Simulation summary

Formula  Symmetry  System  Theory  Remark  Result
K₂LaO₆At  No. 225  I dopant on an At site (IAt), site fraction 1/4  HSE12  doubtful  theoretical largest energy gap near the Fermi level 2.817 eV
Ta2BSe2  R-3m  sheet, 2 layers  r2SCAN+D3(BJ)  -  cleavage energy E_cl 0.56 J m-2
CsY₂F₇ (cesium yttrium fluoride)  No. 65  neutral F vacancy (VF) (site 3 of 3), 40-atom supercell  PBEsol  -  total spin magnetic moment of the cell 1 Bohr magnetons; maximum atom-resolved spin moment 0.066 Bohr magnetons
intermetallic Ca₃Ir₂Ga  No. 167  neutral Ir vacancy (VIr), 24-atom supercell  LDA  -  average DOS within approximately ±0.4 eV of the Fermi level 0.543 states/eV per atom
intermetallic Sr₂Pt₂InSn₃(0 1 0) surface  No. 8  11.1 Å thick  PBEsol  -  surface energy σ 0.95 J m-2
LiScPdGe  F-43m  -  r2SCAN+rVV10  -  formation enthalpy -0.82 eV atom⁻¹
intermetallic AgCu₂(11-20) surface  No. 164  4.0 Å thick  r2SCAN  -  mean NN distance 2.495 Å; slab thickness d between the centres of the outermost atoms 2.899 Å; minimum interatomic distance 2.359 Å
In₄Al₄As₅PSb₂  No. 1  -  HISS  -  theoretical energy band gap 1.17 eV
intermetallic Hf₂ZnIn(1 1 0) surface  No. 123  8.5 Å thick  r2SCAN  -  average DOS within approximately ±0.2 eV of the Fermi level 0.938 states/eV per atom
intermetallic TaNb₃Al₁₂  No. 10  neutral Nb on the Al site (NbAl) (site 6 of 6), 32-atom supercell  HSE06  -  average DOS within approximately ±0.4 eV of the Fermi level 0.157 states/eV per atom
Ti₂RhC (titanium rhodium carbide)  No. 166  (11-20) facet, 8.9 Å thick  r2SCAN  -  theoretical energy band gap 0.00 eV
Pb₄Sn₂SeTe₅  No. 156  -  HSE06  -  theoretical largest energy gap near the Fermi level 0.813 eV; theoretical HOMO-LUMO gap 0.813 eV
SnGe₃ (tin germanide)  No. 122  (1 1 0) facet, H-capped slab of thickness 10.4 Å  r2SCAN  -  nucleus-to-nucleus film thickness excluding hydrogen atoms 8.421 Å; shortest distance between non-H atoms 2.431 Å
Ba₇SrS₈ (barium strontium sulfide)  No. 187  -  LDA  doubtful: it includes the strain energy of another functional's geometry  formation enthalpy -2.34 eV atom⁻¹
intermetallic TaPt₄(1 0 0) surface  No. 87  12.5 Å thick  r2SCAN+SOC  -  average DOS within approximately ±0.2 eV of the Fermi level 0.645 states/eV per atom
In₄Ga₄Te₇I  No. 1  middle impurity pair  MS0  doubtful: it includes the strain energy of another functional's geometry  pair interaction energy (negative = attractive) 0.383 eV